First-principles data

We ran DFT (r2SCAN) on molybdenum hemicarbide (Mo2C) (R-3m) and found that its formation energy per atom is -0.1 eV atom⁻¹. Measurements on Mo2C (cph metal sublattice) find a formation enthalpy of -46 kJ/mol (298 K).

When SnPb5S6 (C2/m) is calculated with DFT (LDA) (remark: doubtful: it includes the strain energy of another functional's geometry), the formation energy per atom is -0.6 eV atom⁻¹.

When Zr2Zn3In (Pmm2) is calculated with SG4, the formation energy per atom is -0.3 eV atom⁻¹.

We ran DFT (PBEsol) on Co5Si (Cmmm) and found that its longitudinal sound velocity v_l (polycrystalline) is 6.527 km/s, its aggregate shear-wave velocity V_S is 3.451 km/s and its Debye temperature derived from elastic moduli is 528.1 K.